Simulation summary

Task: estimate the DFT (r2SCAN) result for an In atom (bonded to 6 O; 2.81 Å from the defect) at interstitial H (charge -1; as H on metal; nearest metals Ga at 1.7 Å, In at 1.8 Å, Ga at 2.3 Å, In at 2.8 Å and Ga at 3.6 Å) in non-crystalline In-Ga oxide of metal composition In:Ga = 1:5 (remark: not checked against measurements; a learned potential made the glass; usually not the lowest form at this charge; without the cell's charged background, about 0.2 eV higher per unit of positive charge; with the core hole its sign may differ).
Answer: initial-state In 1s binding energy relative to the average for indium in the defect-free film 0.25 eV and defect-induced initial-state shift in the In 1s binding energy of the same atom -0.01 eV

Q: What does hybrid DFT (HSE06) give for a vacancy on the N sublattice next to a Ca-for-Al substitution in wurtzite aluminum nitride [P6₃mc] (charge -1, spin 1/2, about C1 symmetry, nucleus: N with 4 Al at 1.91 to 1.92 Å and 1 Ca at 2.95 Å, 1.92 Å from the atom with the most spin)?
A: The isotropic hyperfine parameter A_iso of ¹⁴N is 24.4 MHz, the ¹⁴N dipolar HFCC A_dip (A∥ = A_iso + 2A_dip) is 2.07 MHz, the ¹⁴N quadrupole coupling constant e²qQ/h is 0.14 MHz, the quadrupole asymmetry parameter is 0.26, the local spin population from Voronoi analysis is 0.049 electrons and the local s-channel spin population (PAW-sphere projection) is 0.008 electrons.

Task: estimate the RPBE on r2SCAN geometries result for vacancy-assisted Ir migration in Ti₂AlC [P6₃/mmc] (Al-site substitutional–vacancy pair, vacancy also on the Al site) (remark: the same calculation in r2SCAN missed its lab check; diffusion in real samples may be far faster).
Answer: activation energy of diffusion with equilibrium vacancies, referenced to bulk Al 3.33 eV

Task: estimate the G0W0@ωB97X-D3(BJ)//ωB97X-D3(BJ) result for gaseous c-C5F10 (name: decafluorocyclopentane) (remark: not checked against measurements).
Answer: binding energy of occupied level 15, counted from the highest, with levels of like energy grouped 39.0 eV, binding energy of occupied level 16, counted from the highest, with levels of like energy grouped 39.5 eV and binding energy of occupied level 18, counted from the highest, with levels of like energy grouped 40.7 eV